formula & case & method & remark & average interatomic distance in the bonds that stretch [Å] \\
\hline
(101)-oriented alpha-cristobalite SiO2 with 4.9 Q3 Si-OH surface sites per nm² & band of the symmetric C-H stretch of CH3 bonded to O (3 modes per cell) at the reacting site after the step Hf-O-H* + Ti(OMe)4 → Hf-O-Ti(OMe)3* + MeOH (earlier: HfCl4 binds at O-H and loses Cl as HCl, then H2O replaces the grafted group's Cl with OH, releasing HCl (three times)), 1.6 nm² cell & rev-vdW-DF2 & the product may have lower forms & 1.103 \\